* an O vacancy near the interface of amorphous SiO2 on amorphous InGaZnO4 (model 2), 5.4 Å into the amorphous SiO2 from interface 1, total charge 0, reaction: Si-Si + a free H atom → Si• + H-Si, or a bridge of H: r2SCAN meta-GGA (remark: one path at one site in one model; the start was held apart, and is no minimum; not checked against measurements) energy of the initial state relative to the neutral site alone and a free H atom 0.03 eV